Computed values

Formula	Space group	Case	Theory	Remark	Result
periclase (MgO)	-	magnesium-site boron adjacent to magnesium-site titanium (B_Mg–Ti_Mg), charge +3, Cs symmetry, local vibrational mode: the 2nd highest of 4	r2SCAN	-	fractional contribution of the defect's boron atom to the kinetic energy of the mode 0.74; kinetic energy distribution (KED) fraction for the most strongly contributing of 3 O atoms located 1.41 Å from the defect B 0.14; fraction of the mode's kinetic energy on an O atom 1.41 Å from the defect's B (2nd largest fraction among 3 such atoms) 0.06; proportion of the vibrational mode's kinetic energy carried by an O neighbour 1.41 Å away from the B of the defect (3rd greatest share of 3 such neighbours) 0.03; displacement angle θ relative to ⟨111⟩ (defect B) 19 deg
RuO4 on the mixed aluminum/ruthenium-terminated RuAl (110) surface	-	-	rev-vdW-DF2	this method missed its lab check	surface binding energy of the adsorbate, Eb (negative if bound) -6.36 eV; ΔEf (vs. Ru(s), H2O(g), H2(g)) 0.05 eV
Pca2_1 ZrO2:(La,Sc) with 3.12% La and 3.12% Sc on the cation sublattice and 1.56% charge-compensating V_O on the O sublattice	-	unstressed, disorder represented by a single Zr30LaScO63 quasirandom cell	LDA	-	⟨ε^S⟩, static relative permittivity 25.1; static dielectric constant along the long a axis at fixed strain 21.7; ε22^S (static) 26.3; static dielectric tensor component ε33 at fixed strain, with 3 along the polar axis c 27.4
Al3Sc	Pm-3m, cubic	isolated 1.3 nm thick (110) slab, thickness 9 atomic layers, two Al-terminated surfaces, plus an ordered top-side H adlayer, areal density 4.2 at./nm², T = 300 K, I ∥ [1-10]	RPBE on rescaled r²SCAN geometries	not checked against measurements	ballistic conductance per unit width 7.81 G₀/nm; conductance per unit cross-section in the ballistic limit 0.460 ×10¹⁵ S/m²; ballistic conductance per unit area relative to bulk 0.819; relative conductivity σ/σ_bulk (constant-τ approximation, same τ for both) 0.499; ballistic conductance normalized to the clean-film value in the same crystallographic direction 1.06